Crystal; Symmetry; Case; Method; Remark; Result
V3GeSe8; -; free-standing 2D crystal, strained +1.2% along both in-plane axes; PBE; doubtful; "density of electronic states g(E) within roughly 0.2 eV on either side of the Fermi level 0.536 states/eV per atom; spin polarization ratio near the Fermi energy 14.62 %"
TaGeSi; I4mm; -0.75% (001) biaxial strain; PBEsol; -; "density of electronic states g(E) within roughly 0.2 eV on either side of the Fermi level 0.280 states/eV per atom; mean Fermi speed 7.547 10⁵ m/s"
WNiAl2; Fm-3m; on the lattice of NbNiAl2; LDA; -; "density of electronic states g(E) within roughly 0.2 eV on either side of the Fermi level 0.822 states/eV per atom; mean Fermi speed 3.677 10⁵ m/s; maximum spin magnetic moment on a single atom 0.000 Bohr magnetons"
Mo5Nb2; Fmmm; uniaxial [100] strain of -1%; PBEsol; -; "density of electronic states g(E) within roughly 0.2 eV on either side of the Fermi level 0.531 states/eV per atom; strain energy 1.926 meV atom⁻¹; σ (uniaxial, tension positive) -3.680 GPa"
BaCaNb2O6; Fm-3m; -; r2SCAN; -; "density of electronic states g(E) within roughly 0.2 eV on either side of the Fermi level 0.255 states/eV per atom; Voigt–Reuss–Hill shear modulus 86.99 GPa; VRH Young's modulus 226.3 GPa; c11 359.3 GPa; c12 103.9 GPa; c44 66.97 GPa"
manganese telluride (MnTe); P6_3/mmc; -; PBEsol; doubtful; density of electronic states g(E) within roughly 0.2 eV on either side of the Fermi level 0.162 states/eV per atom
NiIr2TaSi4; Pm; -; r2SCAN; -; density of electronic states g(E) within roughly 0.2 eV on either side of the Fermi level 0.389 states/eV per atom
PbGe; R-3m; -; PBE; -; "density of electronic states g(E) within roughly 0.2 eV on either side of the Fermi level 0.569 states/eV per atom; mean Fermi speed 7.321 10⁵ m/s"
Zn2SSe; R-3m; -; LDA (VWN); -; "density of electronic states g(E) within roughly 0.2 eV on either side of the Fermi level 0.246 states/eV per atom; mean Fermi speed 4.181 10⁵ m/s"
Ga3InNSb3; R3m; -; PBE; -; density of electronic states g(E) within roughly 0.2 eV on either side of the Fermi level 0.425 states/eV per atom
GaHgSSe; -; free-standing 2D crystal, strained -1% along both in-plane axes; LDA; -; "density of electronic states g(E) within roughly 0.2 eV on either side of the Fermi level 0.301 states/eV per atom; strain energy 1.711 meV atom⁻¹; avg. in-plane σ2D (tension > 0) -1.023 N/m"
CuSn3O4; P4mm; -2.4% biaxial (100) strain at constant perpendicular cell length; PBE+D3(BJ); -; "density of electronic states g(E) within roughly 0.2 eV on either side of the Fermi level 0.214 states/eV per atom; spin polarization ratio near the Fermi energy -2.90 %; maximum spin magnetic moment on a single atom 0.450 Bohr magnetons; strain energy 8.018 meV atom⁻¹; mean in-plane normal stress in the tension-positive convention -3.027 GPa"